the first intermediate in the aqueous cleavage of the Ge-O bond of Ge(OH)3-OSiH3 (a cluster model of SiGe's oxide) by HF (2 further explicit waters, etchant at 1 mol/L, associative path; at this point: adduct) was studied in B3LYP-D4/C-PCM, where its d(Ge–O) for the bond to the leaving group equals 1.901 Å, its new-bond length d(Ge–F) equals 1.877 Å and its angle between the newly formed bond and the leaving-group bond equals 180 °.
Within B3LYP-D4/C-PCM, the third intermediate in the aqueous cleavage of the Ge-O bond of Ge(OGeH3)2(OH)-OGeH3 (a cluster model of GeO2) by acid hydrolysis with H3O⁺ (3 further explicit waters, etchant at 1 mol/L, associative path; at this point: adduct) is found to have a d(Ge–O) for the bond to the leaving group of 1.782 Å.
Within B3LYP-D4/C-PCM, the second transition state in the aqueous cleavage of the Ge-O bond of Ge(OH)-OGeOH (a cluster model of GeO) by HF with H3O⁺ (3 further explicit waters, etchant at 1 mol/L, its parts already together, associative path; at this point: Ge-F forms, Ge-O breaks and H transfer) is found to have a d(Ge–O) for the bond to the leaving group of 1.834 Å, an imaginary-mode frequency νi (magnitude) of 172 cm⁻¹, a forming Ge–F bond distance of 2.318 Å and an angle of the bond being formed to the leaving-group bond of 87 °.
Within B3LYP-D4/C-PCM, the first transition state in the aqueous cleavage of the Ge-O bond of Ge(OH)3-OSiH3 (a cluster model of SiGe's oxide) by OH⁻ (6 further explicit waters, etchant at 1 mol/L, associative path; at this point: Ge-O forms) is found to have a d(Ge–O) for the bond to the leaving group of 1.810 Å, an imaginary-mode frequency νi (magnitude) of 90 cm⁻¹, a forming Ge–O bond distance of 2.399 Å and an angle of the bond being formed to the leaving-group bond of 175 °.
the first intermediate in the aqueous cleavage of the Ge-O bond of GeF3-OSi(OH)3 (a cluster model of a silicate of Ge) by HCl (3 further explicit waters, etchant at 1 mol/L, its parts already together, associative path; at this point: adduct) was studied in B3LYP-D4/C-PCM, where its d(Ge–O) for the bond to the leaving group equals 1.774 Å, its new-bond length d(Ge–Cl) equals 2.175 Å and its angle between the newly formed bond and the leaving-group bond equals 120 °.
Within B3LYP-D4/C-PCM, the first intermediate in the aqueous cleavage of the Ge-O bond of Ge(OH)F2-OSiH3 (a cluster model of SiGe's oxide) by water (3 further explicit waters, in pure water, associative path; at this point: adduct) is found to have a d(Ge–O) for the bond to the leaving group of 1.778 Å.
Within B3LYP-D4/C-PCM, the third intermediate in the aqueous cleavage of the Ge-O bond of GeF3-OSi(OH)3 (a cluster model of a silicate of Ge) by OH⁻ (3 further explicit waters, etchant at 1 mol/L, associative path; at this point: adduct) is found to have a d(Ge–O) for the bond to the leaving group of 1.837 Å.
Within B3LYP-D4/C-PCM, the first transition state in the aqueous cleavage of the Ge-O bond of Ge(OH)3-OSiH3 (a cluster model of SiGe's oxide) by HF2⁻ (2 further explicit waters, etchant at 1 mol/L, associative path; at this point: Ge-F forms) is found to have a d(Ge–O) for the bond to the leaving group of 1.795 Å, an imaginary-mode frequency νi (magnitude) of 102 cm⁻¹, a forming Ge–F bond distance of 2.396 Å and an angle of the bond being formed to the leaving-group bond of 171 °.
the second transition state in the aqueous cleavage of the Ge-O bond of GeF3-OSi(OH)3 (a cluster model of a silicate of Ge) by H2O2 (keeping its O-O bond) (3 further explicit waters, etchant at 1 mol/L, associative path; at this point: Ge-O forms) was studied in B3LYP-D4/C-PCM, where its d(Ge–O) for the bond to the leaving group equals 1.769 Å, its imaginary-mode frequency νi (magnitude) equals 72 cm⁻¹, its forming Ge–O bond distance equals 3.040 Å and its angle of the bond being formed to the leaving-group bond equals 76 °.